AlN (wurtzite), In content 16.7% and Gd content 16.7% of cation sites, relaxed lattice parameters and positions (zero stress), one Al32In8Gd8N48 SQS, no configurational averaging by HSE06 -> static dielectric constant perpendicular to c at fixed strain 9.74, c-axis static dielectric constant, strain-clamped 11.65
bare Ir(111) surface, surface Ir atom (bonded to 9 Ir, and to Mo of the adsorbate; 0.1 Å above the adsorbate-free surface's top heavy atom) beside intact adsorbed MoO2Cl2, coverage 0.98 × 10¹⁴ cm⁻² by r²SCAN+rVV10 (remark: partly dissociated, with a bond stretched by over 18%; at best metastable, as a reacted form is lower) -> shortest Ir-Ir bond distance 2.65 Å, longest Ir–Ir bond length 2.86 Å, Ir–Mo bond length to the adsorbate 2.45 Å
NH2-terminated α-cristobalite SiO2(101) (4.9 NH2/nm²), band of the skeletal bend at N bonded to two C and Hf (mixed with the skeletal bend at Hf bonded to five N; the higher in wavenumber of 2 such; 2 modes per cell) at the reacting site after the step N-H* + Hf(NEtMe)4 → N-Hf(NEtMe)3* + HNEtMe, slab model with a cell area of 1.6 nm² by r²SCAN+rVV10 (remark: not checked against measurements; one of several forms of this termination; the product may have lower forms) -> per-cell infrared absorption intensity for light polarized normal to the surface 14 km/mol
rearranged OH-terminated amorphous Al2O3 after adsorption of 7.2 HF/nm², removal of one surface atom as AlF3(g), in-plane supercell area: 1.11 nm2 by RPBE//r²SCAN+rVV10 (remark: not checked against measurements; a rebuilt layer, which a real surface needn't reach; an upper bound; one patch of a glass that a learned potential made) -> lowest-energy removal cost among the sites examined, any ligands taken off the surface 2.13 eV
uncovered (111) face of CoSi2 with a terminal silicon–cobalt–silicon trilayer, surface Si atom (bonded to 3 Co and 2 Si, and to N of the adsorbate; 0.1 Å above the adsorbate-free surface's top heavy atom) beside reacted SiH3(NMe2) (split into C2H8NSi (on Co and Si) and H (on Co and Si)), coverage 0.91 × 10¹⁴ cm⁻² by r²SCAN on r²SCAN+rVV10 geometries (remark: other products may be lower) -> ground-state Bader charge of Si 0.97 e, final-state partial charge on Si from Bader analysis, including the charge of the core hole 0.08 e
non-crystalline InGaZnO4, O atom (neighbours Zn at 1.94 Å (which has 5 O), Zn at 2.06 Å (4 O), In at 2.08 Å (5 O), In at 2.17 Å (5 O)), defect-free, melt-quenched sample 1, broadened by 1 eV, energy scale aligned to the experimental peak of ZnO by r²SCAN with half a core hole (remark: such values missed their lab check; a learned potential made the glass) -> rising-edge energy at 0.25 Mb in the O K-edge absorption spectrum 531.62 eV, O K-edge XAS intensity-weighted average energy (IWAE, 528–548 eV) 538.78 eV, position of the 1st of 3 absorption peaks at the O K edge 533.4 eV, O K-edge XAS peak position (peak 2 of 3) 535.8 eV, photon energy at the 3rd of 3 O K-edge absorption maxima 539.5 eV
O-deficient, Al-doped monoclinic HfO2 (P21/c), 12.5% of cation sites holding Al and 3.12% of O sites empty for charge neutrality, lattice-matched to the polar phase's (111) plane under -2% biaxial strain, own minimum-energy orientation, cation disorder from a single Hf28Al4O62 SQS by r²SCAN+rVV10 -> crystal volume per cation-sublattice site 33.55 Å3, in-plane film stress, averaged over the two in-plane directions (tensile > 0) -2.6 GPa
hydroxyl-covered monoclinic ZrO2(-111) with a bridging OH density of 4.5 × 10¹⁴ cm⁻², C atom (in C7H12NOZr; bonded to H, 2 C and Zr; one of 5 alike) of the adsorbed product of the step O-Zr(C5H5)(NMe2)2* + H2O → O-Zr(C5H5)(NMe2)(OH)* + HNMe2 (earlier: ZrCp(NMe2)3 binds at O-H and loses NMe2 as HNMe2), coverage 0.75 × 10¹⁴ cm⁻² by PBEsol ΔSCF on r²SCAN+rVV10 geometries (remark: its lab check passed, but had no case like this; the product may have lower forms) -> BE(C 1s) relative to E_vac of the surface prior to adsorption (single-line experimental calibration) 289.52 eV